Computed values

AgAu (Pmma, #51), m/n superlattice, m = 1, n = 1; EAM (force field); bulk elastic modulus: 132 GPa
ordered Ba0.5Sr0.5Mg2CuIn (P4mm, #99), m/n superlattice, m = 1, n = 1; MACE-MPA-0 (machine-learned potential); bulk elastic modulus: 33 GPa